WC gives In₂Al₂S₅O [C2, No. 5] an electron effective mass of 0.14 m_e.

GGA-PBEsol predicts that the (100) surface plane of ordered Ga₀.₅Al₀.₅As [Pmn2₁, No. 31] (slab thickness = 6.0 Å) has a surface energy of 0.80 J/m2.